First-principles data

In4GaP3As2 in Cm, neutral Ga_P center (site 2 of 3), pure-element reservoirs, 30-atom supercell
functional: MACE-MPA-0+D3(BJ) (machine-learned potential)
formation energy: 1.30 eV

WC-type NbN in P-6m2, neutral O interstitial, 36-atom cell, Nb-rich
functional: r2SCAN
formation energy: 0.24 eV